First-principles data

bilayer model 2 of a-SiO₂ on top of a-InGaZnO₄, In atom (bonded to 5 O at 2.03 to 2.34 Å; 2.4 Å from the defect's centre; 1.4 Å into the amorphous InGaZnO4 from the interface) at an O vacancy (charge +2; 0.4 Å into the amorphous SiO2 from the interface) in a stack
functional: HSE
remark: one small model of the interface; includes a wider rearrangement of the stack
ground-state intrinsic atomic orbital (IAO) charge on the indium atom: 1.28 e